Computed values

Calculations on VFeF6 in R-3 (+2% biaxial strain in the (0001) plane, other dimensions held) with HSE06 (remark: doubtful: the cell's symmetry or starting geometry may have kept it from a lower structure) yield a ΔE vs. the undeformed cell of 8.667 meV atom⁻¹ and a mean in-plane stress σ$_{∥}$ (positive = tensile) of -3.527 GPa.
With rev-vdW-DF2, we obtain for NaZnSeH in R$\bar{3}$m ((11$\bar{2}$0)-plane biaxial strain: +1.5%) a ΔE vs. the undeformed cell of 1.438 meV atom⁻¹ and a mean in-plane stress σ$_{∥}$ (positive = tensile) of 0.891 GPa.